First-principles data

Ag₄Al (space group #87)
functional: r²SCAN
DOS at E_F: 0.27 per eV per atom

RaZnOS (space group #63)
functional: r²SCAN
formation enthalpy: -1.97 eV atom⁻¹

CaMgSc4S8 (space group R3m)
functional: r2SCAN with spin–orbit coupling
split-off energy Δ_so: 0.072 eV
magnitude of the valence-band spin splitting: 0.00 meV
SOC-induced conduction-band spin splitting: 0.00 meV

Ti₂VZnC (space group #123)
functional: r²SCAN
formation enthalpy: -0.48 eV atom⁻¹

HfZrZnAl (space group #119)
functional: r²SCAN
Re ε_r at 633 nm wavelength: -0.16
Im(ε) at 633 nm: 18

Ba(N₃)Br (space group #11)
functional: r²SCAN
formation enthalpy: -0.94 eV atom⁻¹

BaAl2Sb2O7 (space group R32)
functional: r²SCAN
effective mass of electrons: 0.89 mₑ

K₆ZnS₄ (space group #186)
functional: r2SCAN+rVV10
formation enthalpy: -1.29 eV atom⁻¹

KZnInP₂ (space group #12)
functional: r2SCAN+rVV10
hole effective mass along the b axis: 0.23 mₑ
hole effective mass along a: 2.5 mₑ
hole effective mass perpendicular to the ab plane: 24 mₑ

Sn₄SbSeS₂ (space group #10)
functional: r2SCAN+rVV10
worst-axis ρ_0λ: 25.4 ×10⁻¹⁶ Ω m²

HfNb₂Fe₉ (space group #166)
functional: r²SCAN
average Hf Bader charge: 1.62 e
average Nb Bader charge: 0.91 e
average Fe Bader charge: -0.38 e

HfZrTiNi₂Pd₂As₄ (space group #6)
functional: r²SCAN
hafnium electric field gradient (V_zz): -7.30 ×10²¹ V/m²
EFG asymmetry (Hf): 0.55
absolute value of eQV_zz/h at the hafnium nucleus: 595 MHz
Hf NQR frequency ν_NQR (highest line): 123 MHz
zirconium electric field gradient (V_zz): 5.34 ×10²¹ V/m²
EFG asymmetry (Zr): 0.62